DFT results

Within DFT (PBEsol), SnHfPb4Sb2O13 [Cm] is found to have a mean atomic volume of 14.3 Å³ per atom.